DFT results

We ran SevenNet-l3i5 (machine-learned potential) on Al3Ba7O2 in Cmmm and found that its min. optical phonon freq. at Γ (imag. as negative) is 23.34 1/cm. We ran GGA-PBEsol on ordered Rb0.8Cs0.2I in Immm and found that its min. optical phonon freq. at Γ (imag. as negative) is 20.41 1/cm. We ran PET-MAD-S 1.6 (machine-learned potential) on Cu7Rh in Fm-3m and found that its min. optical phonon freq. at Γ (imag. as negative) is 89.17 1/cm. When Ga2In4P5As in P3m1 is calculated with GFN1-xTB (tight binding), the min. optical phonon freq. at Γ (imag. as negative) is 26.67 1/cm. We ran vdW-DF-cx on CdLaCa in I4mm and found that its min. optical phonon freq. at Γ (imag. as negative) is 96.10 1/cm. When weberite-type NbLa3O7 in Pnma (+2.4% biaxial strain in the (100) plane) is calculated with GGA-PBEsol, the min. optical phonon freq. at Γ (imag. as negative) is 55.16 1/cm, the mean high-frequency relative permittivity is 4.985 and the directionally averaged long-wavelength refractive index is 2.233. When ZnMg3STe3 in R3m is calculated with r²SCAN, the min. optical phonon freq. at Γ (imag. as negative) is 61.63 1/cm. We ran HSE06 on ZrLuSi2 in Amm2 and found that its min. optical phonon freq. at Γ (imag. as negative) is 139.4 1/cm. We ran GGA-PBEsol on PtCoSi2 in Pmc21 and found that its min. optical phonon freq. at Γ (imag. as negative) is 93.00 1/cm. We ran PET-OMat-S (machine-learned potential) on HgMgSeTe in Pmm2 and found that its min. optical phonon freq. at Γ (imag. as negative) is 28.64 1/cm. We ran PET-OMat-S (machine-learned potential) on MgCu2Zn3Si2 in P3m1 and found that its min. optical phonon freq. at Γ (imag. as negative) is 60.38 1/cm. When Ni3Pd2Fe3Mn2 in P4/mmm is calculated with GGA-PBEsol, the min. optical phonon freq. at Γ (imag. as negative) is 63.83 1/cm. When C12H14MnN4O14 in P-1 (at 1.5 GPa) is calculated with rVV10 (remark: doubtful), the min. optical phonon freq. at Γ (imag. as negative) is 69.21 1/cm. When aluminium niobate (AlNbO4) in P21212 is calculated with optPBE-vdW, the min. optical phonon freq. at Γ (imag. as negative) is 123.8 1/cm. When alpha-cristobalite GeO2 in P41212 is calculated with GGA-PBEsol, the min. optical phonon freq. at Γ (imag. as negative) is 69.50 1/cm. We ran PET-MAD-S 1.6 (machine-learned potential) on PbSnMo6 in P4/mmm and found that its min. optical phonon freq. at Γ (imag. as negative) is 46.55 1/cm.